| formula | space group | case | functional | remark | result |
|---|---|---|---|---|---|
| AlGd | - | (110) slab, thickness ≈ 8 Å | PBEsol | - | net magnetic moment μ 3.7 μB/atom |
| CLa5Pb3 | P63/mcm | - | HSE06 | - | density of states N(E) averaged over approximately E_F ± 0.4 eV 0.616 states/eV per atom |
| GaRhSe3 | - | two-dimensional crystal | HSE06 | - | calculated largest gap near E_F 1.626 eV; calculated energy gap between occupied and unoccupied states 1.626 eV |
| GePd3Si2TiZr2 | Imm2 | - | PBEsol | - | enthalpy of formation -0.8 eV/atom |
| Ba4CaO6Sr | C2/m | - | LDA | - | cell volume per atom 18 Å^3/atom |
| F5Rb2Sb(0 0 1) surface | Cmcm | d_slab = 16.9 Å | r2SCAN+D4 | doubtful: it includes the strain energy of another functional's geometry | E_surf 0.3 J/m² |
| GeYZr(1 0 0) surface | P4/nmm | d_slab = 12.4 Å | HSE06 | - | calculated band-gap energy 0.0 eV |
| Ca2IrZn6(0001) surface | P-3m1 | d_slab = 17.9 Å | r2SCAN | - | density of states N(E) averaged over approximately E_F ± 0.2 eV 0.460 states/eV per atom |
| Cu2La2O5 | C2/m | - | r2SCAN | - | mean La–neighbor distance (8 nearest neighbors) 2.547 Å |
| InMg5 | C2 | Au on the Mg site (Au(Mg)) (site 5 of 5), 1 of 50 replaced | PBEsol | - | energy of substitution -1.0 eV |
| Hf2SeTe5Zr | P3m1 | Bi on the Hf site (Bi(Hf)) (next to 6 Te), 1 of 8 replaced | optB88-vdW | doubtful: it includes the strain energy of another functional's geometry | energy of substitution 3.3 eV |
| Al5As2P3(1 0 0) surface | C2 | d_slab = 4.4 Å | r2SCAN | - | E_surf 1.4 J/m² |
| Cl2PtTe | P-1 | two-dimensional crystal, 2-layer-thick film | rev-vdW-DF2 | doubtful | directionally averaged hole effective mass (harmonic mean) 1.070 mₑ |
| CdHgSSe(11-20) surface | P3m1 | d_slab = 4.2 Å | PBEsol | - | electron affinity χ 3.9 eV |
| SSe2Ti | P21/m | - | LDA | - | density of states N(E) averaged over approximately E_F ± 0.4 eV 0.154 states/eV per atom |
| AgAuScY | - | (110) slab, thickness ≈ 10 Å | r2SCAN | - | WF 3.5 eV |
| Al2CaMgZn2 | P-3m1 | Ag on the Zn site (Ag(Zn)), 1 of 12 replaced | r2SCAN | - | unit-cell parameter a 4.403 Å; lattice constant c 7.119 Å; average nearest-neighbor distance at the 3-coordinate dopant site 2.581 Å; change in average atomic volume 0.575 % |
| BRh2(0 0 1) surface | Pnnm | d_slab = 6.3 Å | rev-vdW-DF2 | doubtful: it includes the strain energy of another functional's geometry | E_surf 2.8 J/m² |
| BeF3Rb(0 0 1) surface | P212121 | d_slab = 6.3 Å | SCAN+rVV10 | - | VBM depth below vacuum 7.7 eV |
| H2HfTe | R3m | Sb on the Te site (Sb(Te)), 1 of 16 replaced | PBEsol | doubtful | energy of substitution 1.0 eV |
| La2Au4ZnGa3 | P-4m2 | - | PBEsol | - | density of states N(E) averaged over approximately E_F ± 0.4 eV 0.578 states/eV per atom |
| Cl5IRu2 | Amm2 | Sn on the Ru site (Sn(Ru)), 1 of 8 replaced | r2SCAN+rVV10 | - | density of states N(E) averaged over approximately E_F ± 0.4 eV 0.577 states/eV per atom |
| Co2LaPt3 | Cmmm | - | r2SCAN | - | speed of sound (longitudinal, polycrystalline) 4.248 km s⁻¹; shear sound speed (polycrystalline) 2.123 km s⁻¹; Debye temperature from elastic constants 273.6 K |
| Al3Sr2Zn(0 1 0) surface | Cm | d_slab = 7.0 Å | PBEsol | - | E_surf 0.9 J/m² |
| HfMo3Se2Te6 | P3m1 | Cl on the Te site (Cl(Te)) (site 5 of 6), 1 of 24 replaced | rev-vdW-DF2 | - | density of states N(E) averaged over approximately E_F ± 0.4 eV 0.370 states/eV per atom |
| A15 Nb3Pt | - | Y on the Nb site (Y(Nb)), 1 of 24 replaced | r2SCAN+D3(BJ)-ATM | - | density of states N(E) averaged over approximately E_F ± 0.4 eV 0.957 states/eV per atom |
| Ir8Mg(1 1 0) surface | I4/mmm | d_slab = 11.5 Å | r2SCAN | - | WF 5.4 eV |
| NbNi2Al | P4/mmm | (110) surface, 9.8 Å film | r2SCAN | - | density of states N(E) averaged over approximately E_F ± 0.2 eV 0.640 states/eV per atom |
| BiO8Sc2W | Cmmm | neutral Bi-on-Sc antisite (Bi(Sc)), 24-atom host supercell, chemical potentials taken from the elemental phases | HSE06 | doubtful: it includes the strain energy of another functional's geometry | E_form 7.0 eV |
| Ba4Si3GeN8 | P-4 | - | HSE06 | - | cell volume per atom 15 Å^3/atom |
| IrTa8 | I4/mmm | neutral vacancy on the Ta sublattice (V(Ta)) (8-fold site), 27-atom host supercell | r2SCAN | - | density of states N(E) averaged over approximately E_F ± 0.4 eV 0.874 states/eV per atom |
| GaIn5Mg4 | P-1 | - | rev-vdW-DF2 | - | density of states N(E) averaged over approximately E_F ± 0.4 eV 0.391 states/eV per atom |